Simulation summary

r2SCAN+rVV10 run on wurtzite Ga0.75Sc0.25N with La on 12.5% of the cation sites, stress-free, one quasi-random Ga30Sc12La6N48 cell (remark: not checked against measurements) finished: lattice constant a = 3.381 Å, lattice constant c = 5.269 Å
DFT-PBEsol run on ZrO2 (polar orthorhombic Pca2₁) doped with Lu on 6.25% of the cation sublattice and charge-balanced by vacancies on 1.56% of O sites, zero stress, one Zr30Lu2O63 SQS supercell, best unconstrained minimum-energy path found for switching 32 f.u. (remark: not checked against measurements) finished: switching barrier = 26.9 meV per formula unit